DFT results

MACE-MPA-0 (machine-learned potential) run on Cu₂Se₃ in Immm, #71 finished: bulk modulus = 60 GPa
DFT (LDA) run on NbIrSi in F-43m, #216 finished: bulk modulus = 227 GPa
PET-OMat-S (machine-learned potential) run on CsNa2P in Pmmn finished: bulk modulus = 14 GPa
DFT-PBEsol run on thallium antimony ditelluride in R3m, #160 finished: bulk modulus = 35 GPa